DFT results

At the HSE06+D3 level, LaHTeSe (Pm, no. 6) shows a mean distance between the La site and its first-shell neighbors of 3.201 Å.